Simulation summary

- α-cristobalite SiO2(101) with 4.9 single silanols per nm², band of the Si-O stretch of OH bonded to Si (mixed with the bend of OH bonded to Si; motion of the slab's own bonds; one mode per cell) at the reacting site before the step Hf-O-H* + Ti(OMe)4 → Hf-O-Ti(OMe)3* + MeOH (earlier: HfCl4 binds at O-H and loses Cl as HCl, then H2O replaces the grafted group's Cl with OH, releasing HCl (three times)), 1.6 nm² cell: DFT-PBEsol (remark: not checked against measurements; rough, from few k-points) total in-plane IR intensity per cell (both components added) 68 km/mol
- silicon (100)-(2×1) surface with one NH$_{2}$ group and one hydrogen atom per dimer and the groups lined up on one side of the row, band of the symmetric C-H stretch of CH3 bonded to Si (3 modes per cell) at the reacting site after the step N-H* + SiMe3(NMe2) → N-SiMe3* + HNMe2, lateral cell size 1.2 nm²: r²SCAN+rVV10 (remark: not checked against measurements; the product may have lower forms) infrared intensity I$_{⊥}$ (per cell, field perpendicular to the surface plane) 2.7 km/mol